DFT results

SnTe2 (#164) by DFT (LDA) (remark: without LO-TO splitting) -> top zone-centre optical mode 148 cm-1
HfPbK2Te4 (#10), external pressure of 1.5 GPa by DFT (r2SCAN) (remark: without LO-TO splitting) -> top zone-centre optical mode 167 cm-1
AlLa2Ge (#38) by DFT (r2SCAN) (remark: without LO-TO splitting) -> top zone-centre optical mode 268 cm-1
SnNa2K2O4 (#12) by DFT (PBEsol) (remark: without LO-TO splitting) -> top zone-centre optical mode 502 cm-1